{"formula": "reduced-density amorphous InGaZnO4 (ρ = 5.53 g cm⁻³)", "case": "O atom (neighbours Ga at 1.83 Å (which has 4 O), Zn at 1.93 Å (4 O), Zn at 1.94 Å (4 O); 2.43 Å from the defect) at interstitial H (charge -1; as H on metal; nearest metals Ga at 1.6 Å, In at 2.5 Å, In at 2.5 Å, Zn at 2.6 Å and Ga at 2.6 Å)", "xc": "LAK on r2SCAN geometries", "remark": "such values missed their lab check; a learned potential made the glass; usually not the lowest form at this charge; the sign means little, as η is near 1", "¹⁷O C_Q [MHz]": -4.27, "EFG asymmetry parameter η": 0.86}
{"formula": "non-crystalline Ga-Zn oxide of metal composition Ga:Zn = 1:1", "case": "O atom (bonded to 1 Ga and 2 Zn at 1.80 to 1.93 Å), sample 2, generated by quenching, no defect introduced", "xc": "HSE06 on r2SCAN geometries", "remark": "such values missed their lab check; a learned potential made the glass", "¹⁷O C_Q [MHz]": 5.52}
{"formula": "a-InGaZnO (In:Ga:Zn = 1:1:4)", "case": "O atom (bonded to 3 In and 1 Zn; 3.26 Å from the defect) at interstitial H (charge -1; as a hydroxyl; nearest metals In at 2.5 Å, Zn at 2.7 Å, Zn at 2.7 Å, Zn at 2.7 Å and Zn at 2.7 Å)", "xc": "HSE06 on r2SCAN geometries", "remark": "such values missed their lab check; a learned potential made the glass; metals trap two of the electrons, and in HSE06 such forms are almost never as stable as charge +1; includes a lasting rearrangement of the glass", "¹⁷O C_Q [MHz]": -1.75}
{"formula": "a-InGaZnO (In:Ga:Zn = 1:3:6)", "case": "O atom (bonded to 1 Ga and 3 Zn at 1.88 to 2.05 Å), sample 2, generated by quenching, no defect introduced", "xc": "r2SCAN with semicore states", "remark": "such values missed their lab check; a learned potential made the glass", "¹⁷O C_Q [MHz]": 3.01}